First-principles data

- Si₀.₅Ge₀.₅(100)-2×1 with one Cl saturating the dangling bond of each dimer atom, etch step (*Si)GeCl3 + *Si-Cl → *Si-*Si + GeCl4(g), where the two that stay were already bonded before the step (GeCl4 leaving, with a neighbour's Cl; once the site has reacted with 2 HCl), Ge center with bond distances of 2.15, 2.16 and 2.16 Å to Cl and 2.45 Å to Si before reaction, 2.45 Å bond cleaved, 1.22 nm² simulation cell: r2SCAN+rVV10 (remark: includes the strain of a crowded layer; its k-points omit Γ, so the gap may be too wide; one random arrangement of the alloy) highest occupied level of the slab (before the step, relative to vacuum) -6.36 eV, lowest unoccupied level of the slab (before the step, relative to vacuum) -4.73 eV
- α-cristobalite SiO2(101) with 4.9 single silanols per nm², reaction O-Ti(OEt)3* + H2O → O-Ti(OH)(OEt)2* + EtOH (co-reactant's ligand exchange; following O-H* + Ti(OEt)4 → O-Ti(OEt)3* + EtOH; the grafted Ti is bonded to one O of the surface), 1.63 nm² cell: r2SCAN+rVV10 highest occupied level of the slab (before the step, relative to vacuum) -6.82 eV, lowest unoccupied level of the slab (before the step, relative to vacuum) -2.28 eV, change in the cell's outward dipole (at the transition state, from the surface before the step) -0.06 e Å